According to rVV10, C26H10F4S4 (P21/c) (at 0.5 GPa) has a lowest zone-center optical phonon frequency (negative if imaginary) of 22.71 cm⁻¹.
According to DFT-PBEsol, Heusler ZrRh2Sn (Fm-3m) has a density of states within about 0.2 eV of the Fermi energy of 0.938 states/eV per atom and a ⟨vF⟩ of 2.897 10⁵ m/s.
According to DFT-HSE06, Ga5PAs2Sb2 (I-4m2) (remark: doubtful: it includes the strain energy of another functional's geometry) has a ΔHf of -0.3 eV/atom.
At the PET-OMat-S (machine-learned potential) level, ZrCd2 (I41/amd) (remark: without LO-TO splitting) shows an ω_max(Γ) of 186 cm⁻¹.
At the optB86b-vdW level, NbPdSi (Pnma) (+1% uniaxial strain along [100]) shows a density of states within about 0.4 eV of the Fermi energy of 0.564 states/eV per atom.
According to DFT-r2SCAN, Pb3HgS4 (P-43m) (remark: doubtful: the cell is unstable against strain in DFT) has an elastic tensor component C11 of 44.57 GPa, an elastic tensor component C12 of 40.96 GPa and an elastic tensor component C44 of -18.06 GPa.
According to EAM (force field), FeCoPtAu5 (Pmm2) has a lowest zone-center optical phonon frequency (negative if imaginary) of 63.39 cm⁻¹.
At the SevenNet-l3i5 (machine-learned potential) level, Mn6SiGeC2 (I-42m) (ε_biax = +1% in the (001) plane) shows a strain energy per atom of 2.927 meV per atom and an average in-plane normal stress (+ tensile, − compressive) of 4.219 GPa.
According to DFT-HSE06, SrNiPdGaSi (Pma2) has a density of states within about 0.4 eV of the Fermi energy of 0.451 states/eV per atom.
According to PBEsol+DMFT, V2TiSi2C5 (P3m1) (+0.5% biaxial strain in the (0001) plane) has a largest persistent d-electron local moment in the paramagnet of 0.264 μB, a largest instantaneous d-shell magnetic moment of 1.696 μB and a quasiparticle mass enhancement factor m*/mb of 1.194.
According to DFT-HSE06, SnGeCSi5 (P222) (ε = +3% along [001], all other strain components zero) has a theoretical bandgap of 0.0 eV.
According to rev-vdW-DF2, GeI3 (R-3) (ε_biax = -3% in the (10-10) plane) has a V/N of 41 Å³/atom.